Sc2MgRe in Fm-3m
functional: r2SCAN
enthalpy of formation: -0.01 eV per atom

L12 Mg3In in Pm-3m
functional: r2SCAN
enthalpy of formation: -0.11 eV per atom

CsSrH$_3$ in Pm$\bar{3}$m
functional: r2SCAN+rVV10
enthalpy of formation: -0.50 eV per atom

MgZnGa in P6$_3$mc
functional: r2SCAN
enthalpy of formation: -0.12 eV per atom

LaCuC$_2$ in Amm2
functional: r2SCAN+rVV10
enthalpy of formation: -0.08 eV per atom

bismuth(III) phosphate in C2/c
functional: r2SCAN+rVV10
enthalpy of formation: -2.11 eV per atom
lab value: BiPO4 (monoclinic, P21/c): formation enthalpy -1173 kJ/mol

LuMgCd in P-6m2
functional: r2SCAN+rVV10
enthalpy of formation: -0.18 eV per atom

MoO2F2 in R3m
functional: r2SCAN
enthalpy of formation: -2.40 eV per atom
lab value: MoO2F2 (phase not stated): formation enthalpy -1200 kJ/mol (298 K)